DFT results

trigonal Be3ZrTe5 [P3m1] | r²SCAN | V/N 25.3 Å³ per atom
B20 RuGe [P213], (210) surface | r²SCAN+rVV10 | surface energy σ 2.10 J m-2
triclinic Re2TeSe3 [P-1] | r²SCAN+rVV10 | E_form -0.36 eV atom⁻¹
tetragonal BaCaSi [P4/nmm] | GGA-PBE | crystallographic density Dx 3.37 g cm⁻³ | decomposition energy (negative if stable) -33 meV/atom | cohesive energy of the solid 3.22 eV atom⁻¹ | density of states at the Fermi energy 0.02 per eV per atom
NiCu2Zn [P4/mmm] | r²SCAN | E_form -0.12 eV atom⁻¹
TiC/AlN (14 ML)/GaN at −2.2% strain with In in channel layer 2 | Our DFT code (PBE) (remark: planes in order from the GaN) | carrier density per unit area 18.7 10¹²/cm² | ⟨ΦB⟩ 2.38 eV | smallest out-of-plane buckling of a nitride atomic layer 0.61 Å | depth of the channel electron gas 3.80 Å | subband level spacing ΔE_sub 1.02 eV
TaCo2Ni [Ama2] | r²SCAN | V/N 12.0 Å³ per atom
YScGaBr [P3m1] | r²SCAN | E_form -0.79 eV atom⁻¹
cubic IrGa [P2_13], (100) surface | r²SCAN | surface energy σ 1.72 J m-2
Si: silicon with 3 Cu added and 1 Si removed, in charge state +1, structure b9b547 | Our DFT code (PBEsol) | E − E_start -1.04 eV
orthorhombic PbCdSnF6 [Cmcm] | r²SCAN+rVV10 | theoretical band gap 3.35 eV
cubic PdPb2 [Fm-3m], (311) surface | r²SCAN+rVV10 | WF 4.17 eV
hexagonal YRe2 [P6_3/mmc] | r²SCAN | crystallographic density Dx 13.75 g cm⁻³ | cohesive energy of the solid 6.63 eV atom⁻¹ | density of states at the Fermi energy 0.71 per eV per atom
Na4V2O7 [C2/c] | r²SCAN | E_form -2.42 eV atom⁻¹; vs measured: Na4V2O7 (phase not stated): formation enthalpy -2917 kJ/mol (hexagonal)
tetragonal CaCu2S2 [P4_2/m] | r²SCAN | E_form -1.06 eV atom⁻¹
monoclinic Pb2HgO2I2 [C2/m] | r²SCAN+rVV10 | E_form -0.91 eV atom⁻¹
PbHfSnO6 [P42nm] | HSE06+D3 | theoretical minimum direct band gap 3.15 eV | crystallographic density Dx 8.80 g cm⁻³ | decomposition energy (negative if stable) 43 meV/atom
unstrained W–10Re | PBE in a virtual crystal (remark: counted from the easy core) | energy of the hard-core configuration 120 meV per b
hexagonal SmPtP [P-6m2] | r²SCAN | crystallographic density Dx 10.52 g cm⁻³ | decomposition energy (negative if stable) -86 meV/atom | density of states at the Fermi energy 0.44 per eV per atom
rhombohedral Ca3Au4 [R-3] | GGA-PBE | crystallographic density Dx 9.04 g cm⁻³ | decomposition energy (negative if stable) -14 meV/atom | cohesive energy of the solid 3.35 eV atom⁻¹ | density of states at the Fermi energy 0.39 per eV per atom
GaAs doped to 10^19.18 cm⁻³ with zinc, grown at 550 °C in 10^−1 bar of hydrogen with the anion chemical potential a fraction 0.5 of the way from the anion-poor to the anion-rich limit, and subsequently annealed at 450 °C | VASP (PBEsol) (remark: an upper limit) | log10 of the compensating charge density in cm⁻³ 12
dilute solid solution of tin in silver held at 220 °C and −0.8 GPa | Our DFT code (LDA) (remark: positive pressure is hydrostatic tension) | solute–vacancy binding energy 0.352 eV | solute–vacancy exchange barrier 0.536 eV | relaxation volume of the impurity atom 5.85 Å³ | log10 of the solute diffusion coefficient in cm²/s -19.52
K2ZnGe2O6 [C2221] | r²SCAN | theoretical minimum direct band gap 3.60 eV
Th4CuAl7 [Fmm2], interstitial H | r²SCAN | interstitial hydrogen binding energy 0.69 eV | relaxation volume of one H interstitial 0.1 Å³ | change in total magnetic moment of the cell on adding one H atom 0.00 μ_B